First-principles data

CsInS2 [R-3m] was studied in DFT (LDA), where its volume per atom equals 25.4 A^3/atom. HfZrZn2 [P4/mmm] was studied in DFT-HSE06, where its polycrystalline transverse sound velocity equals 2.537 km s⁻¹ and its θ_D from the mean sound velocity equals 319.8 K. MgScAuCu [F-43m] was studied in DFT-r2SCAN, where its mean density of states in a window of roughly ±0.2 eV centred on E_F equals 0.527 states/eV per atom, its mean carrier speed at the Fermi energy equals 6.398 10⁵ m/s, its orientationally averaged unscreened plasma frequency equals 5.886 eV and its orientationally averaged ρλ figure of merit equals 9.848 10⁻¹⁶ Ω m². Within HISS, In2GaAsPSb [Cm] ([100], [010] shear strain component = +2.25%) is found to have a calculated direct band gap of 0.876 eV, a strain-induced change in total energy of 1.265 meV atom⁻¹ and a σ_shear of 0.659 GPa. wurtzite BeO [P63mc] (+2% biaxial strain in the (10-10) plane, other dimensions held) was studied in GLLB-SC, where its calculated direct band gap equals 10.79 eV. When unstrained BeO (wurtzite, P63mc) is measured, the band gap is 10.5 eV (approximate value). Within MACE-MPA-0 (machine-learned potential), RhAu2Zn3 [P4/mmm] is found to have an isotropic shear modulus μ (Hill approximation) of 29.72 GPa, an aggregate Young's modulus Y (VRH) of 82.78 GPa, an elastic constant C11 of 150.6 GPa, an elastic constant C12 of 115.4 GPa, an elastic constant C13 of 122.8 GPa and an elastic constant C33 of 135.5 GPa. ZrNiGe [P4/nmm] was studied in PET-OMat-S (machine-learned potential), where its elastic constant C44 equals 82.24 GPa, its ν_VRH equals 0.274, its polycrystalline longitudinal sound velocity equals 5.669 km s⁻¹, its polycrystalline transverse sound velocity equals 3.163 km s⁻¹ and its θ_D from the mean sound velocity equals 415.9 K. Within PET-OMAD-S (machine-learned potential), Ag2Au4In [Cm] is found to have a bulk elastic modulus of 128 GPa. Within DFT-PBEsol, Ti3Al5 [Pmm2] (at the lattice parameters of Cu3Al5) is found to have an average nearest-neighbor distance of 2.634 angstrom and an average distance from the Ti site to its 12 nearest neighbors of 2.698 angstrom. Pd3NaAg2O6 [P2/m] was studied in SevenNet-0 (machine-learned potential), where its isotropic shear modulus μ (Hill approximation) equals 20.34 GPa, its aggregate Young's modulus Y (VRH) equals 56.79 GPa, its ν_VRH equals 0.396, its polycrystalline longitudinal sound velocity equals 4.293 km s⁻¹, its polycrystalline transverse sound velocity equals 1.779 km s⁻¹ and its θ_D from the mean sound velocity equals 248.1 K. B2NAs [Pmn21] was studied in WC (remark: doubtful: it includes the strain energy of another functional's geometry), where its E_f equals 0.00 eV/atom. Within vdW-DF3-opt1, CsHF [C2/m] (ε_[100] = -0.75%, uniaxial) is found to have a volume per atom of 21.4 A^3/atom.